Relaxed structures from a DFT study of the aqueous cleavage of the Si-N bond of SiF3-NHSiH3 (a cluster model of silicon nitride) by acid hydrolysis with H3O⁺; 6 further explicit waters

They can include metastable forms and fragments. Learned potentials proposed many of the starting structures.

The reactants' complex (3 F, 19 H, 1 N, 7 O and 2 Si atoms, charge +1, singlet), relaxed in B3LYP-D4 in a continuum of water:
32
pbc="F F F"
F -2.03 -1.79 -0.838
Si -1.909 -0.883 -2.154
F -3.394 -0.81 -2.725
F -1.048 -1.785 -3.144
N -1.285 0.635 -1.925
Si -2.073 2.193 -1.827
O 1.204 -2.028 1.709
O 1.582 0.55 -1.551
O 1.591 1.724 0.731
O -0.83 1.667 1.551
O -1.339 -1.013 1.865
O 2.849 0.066 2.22
O 1.797 -2.045 -0.975
H -0.253 0.673 -1.843
H -3.234 2.118 -0.909
H -2.561 2.632 -3.158
H -1.067 3.155 -1.329
H 1.287 -2.859 2.201
H 2.117 1.097 1.359
H 0.27 -1.728 1.834
H 1.704 -0.431 -1.395
H 2.247 0.815 -2.205
H 1.612 1.29 -0.197
H -1.068 0.72 1.708
H 0.613 1.72 1.058
H -0.926 2.105 2.411
H -1.889 -1.27 2.622
H -1.81 -1.343 1.08
H 2.285 -0.746 2.139
H 2.839 0.302 3.16
H 1.171 -2.61 -1.451
H 1.549 -2.119 -0.021

The products' complex (3 F, 19 H, 1 N, 7 O and 2 Si atoms, charge +1, singlet), relaxed in B3LYP-D4 in a continuum of water:
32
pbc="F F F"
F -2.675 2.698 0.002
Si -1.515 2.395 -1.097
F -2.599 2.592 -2.358
F -0.592 3.615 -1.654
N 0.758 -1.081 -0.695
Si 1.857 -1.335 -2.12
O -0.799 -3.332 0.131
O -0.715 0.596 2.219
O 1.905 -0.042 1.697
O 2.189 2.036 -0.045
O -2.33 -1.331 1.303
O -0.352 2.304 0.302
O -1.157 0.827 -1.492
H 0.043 -0.346 -0.899
H 2.455 -0.023 -2.426
H 0.997 -1.83 -3.211
H 2.861 -2.33 -1.7
H -0.369 -3.976 0.717
H 1.267 -0.778 0.166
H -1.235 -3.865 -0.554
H -1.33 -0.137 1.932
H -1.078 0.954 3.043
H 2.428 -0.516 2.361
H 1.025 0.144 2.101
H 2.699 2.798 0.272
H 0.231 -1.944 -0.437
H -1.829 -2.091 0.927
H -2.92 -1.719 1.968
H 0.648 2.254 0.115
H -0.549 1.657 1.059
H -1.631 0.474 -2.26
H 2.314 1.329 0.632

An intermediate (3 F, 19 H, 1 N, 7 O and 2 Si atoms, charge +1, singlet), relaxed in B3LYP-D4 in a continuum of water:
32
pbc="F F F"
F -1.509 -1.424 -0.748
Si -1.882 0.228 -1.023
F -2.213 1.873 -1.136
F -3.466 -0.148 -1.114
N -0.869 0.249 -2.423
Si -0.321 -1.136 -3.337
O -0.563 -1.077 2.441
O 1.338 0.879 2.747
O 1.625 1.325 -1.349
O 2.29 -0.191 0.577
O 0.808 -2.324 0.438
O -1.325 0.532 0.583
O -0.329 2.648 1.467
H 0.777 0.982 -1.719
H 0.26 -0.609 -4.596
H 0.727 -1.878 -2.598
H -1.417 -2.078 -3.674
H 0.665 0.187 2.943
H -0.07 -1.787 1.973
H -1.238 -1.512 2.985
H 1.901 0.954 3.534
H 1.42 2.219 -1.029
H -0.962 1.1 -2.98
H 2.021 0.438 -0.204
H 1.993 0.252 1.443
H 1.749 -1.047 0.485
H 0.039 -2.164 -0.147
H 1.199 -3.168 0.162
H -1 1.471 0.918
H -1.076 -0.177 1.274
H 0.335 2.215 2.055
H -0.905 3.167 2.051

An intermediate (3 F, 19 H, 1 N, 7 O and 2 Si atoms, charge +1, singlet), relaxed in B3LYP-D4 in a continuum of water:
32
pbc="F F F"
F -1.141 -2.658 -0.27
Si -1.753 -1.133 -0.825
F -2.368 0.376 -1.306
F -3.193 -1.848 -1.138
N -0.537 -1.054 -2.061
Si -0.651 -0.07 -3.499
O 0.87 1.126 3.235
O 0.389 2.817 -0.577
O 1.653 0.333 -0.744
O 2.003 -0.618 1.549
O 0.849 -2.906 1.573
O -1.583 -0.511 0.737
O -0.922 1.823 1.438
H -0.003 -1.915 -2.185
H 0.409 -0.545 -4.424
H -1.961 -0.186 -4.187
H -0.405 1.361 -3.198
H 0.85 3.659 -0.428
H 0.475 0.75 4.04
H 1.489 1.809 3.542
H -0.141 2.945 -1.382
H 1.312 1.254 -0.688
H 0.922 -0.173 -1.175
H 1.847 -0.204 0.593
H 1.578 -0.011 2.222
H 1.538 -1.534 1.578
H 0.17 -2.926 0.863
H 1.464 -3.628 1.37
H -1.235 0.887 1.118
H -1.246 -1.125 1.406
H -0.435 2.261 0.662
H -0.241 1.645 2.16

An intermediate (3 F, 19 H, 1 N, 7 O and 2 Si atoms, charge +1, singlet), relaxed in B3LYP-D4 in a continuum of water:
32
pbc="F F F"
F -3.063 0.354 -1.351
Si -1.497 0.191 -0.943
F -1.034 1.337 -2.096
F -0.692 -0.966 -1.768
N -2.02 -1.196 0.311
Si -2.805 -0.672 1.858
O 1.678 1.923 -2.014
O 0.422 3.343 0.057
O 1.304 0.075 1.696
O 0.487 -2.496 1.105
O 2.682 0.064 -0.492
O -0.867 1.023 0.326
O 1.893 -2.243 -1.217
H -2.628 -1.862 -0.183
H -1.728 -0.36 2.813
H -3.618 -1.812 2.333
H -3.659 0.496 1.572
H 0.777 1.689 -2.316
H 2.301 0.776 -1.11
H 2.183 2.157 -2.809
H 1.007 3.093 -0.689
H -0.096 4.094 -0.269
H 0.456 0.464 1.373
H 1.558 0.569 2.49
H 0.852 -1.701 1.554
H 0.543 -3.221 1.746
H 2.396 -0.869 -0.852
H 2.213 0.151 0.409
H 1.186 -2.089 -1.865
H -0.467 1.925 0.166
H -1.172 -1.749 0.555
H 1.407 -2.49 -0.389

An intermediate (3 F, 19 H, 1 N, 7 O and 2 Si atoms, charge +1, singlet), relaxed in B3LYP-D4 in a continuum of water:
32
pbc="F F F"
F -1.31 0.669 -0.856
Si -1.086 1.245 0.724
F -2.602 1.964 0.74
F -0.685 1.836 2.244
N -0.39 2.915 -0.037
Si -0.277 3.073 -1.837
O -1.049 -2.513 0.485
O 0.668 0.639 0.603
O -1.647 -0.275 1.37
O -1.012 -1.77 -2.026
O 1.523 -2.751 0.885
O 1.616 -0.645 2.656
O 1.54 -1.048 -1.254
H -0.978 3.673 0.333
H -1.638 2.975 -2.392
H 0.634 2.024 -2.329
H 0.291 4.413 -2.106
H -1.093 -2.381 -0.514
H -1.297 -1.558 0.896
H 2.508 -0.381 2.929
H 0.947 0.054 -0.162
H 1.95 -3.621 0.849
H -0.075 -2.691 0.696
H -1.731 -0.286 2.335
H -1.521 -2.13 -2.768
H -1.347 -0.866 -1.86
H 1.78 -2.27 0.063
H 0.535 3.083 0.376
H 1.726 -1.502 2.184
H 1.05 0.217 1.441
H 0.771 -1.362 -1.779
H 2.2 -0.732 -1.89
